| formula | system | functional | remark | oxygen–ruthenium bond length [Å] | perpendicular height above the outermost heavy atom of the adsorbate-free substrate [Å] |
|---|---|---|---|---|---|
| hydrogen-passivated Si(110) surface with one H per outermost Si atom | O atom (bonded to Ru; one of 2 alike) of intact adsorbed RuO4, surface concentration Γ = 0.80 nm⁻² | r2SCAN+rVV10 | at best metastable, as a reacted form is lower; a bond of the surface opens | 1.67 | 3.6 |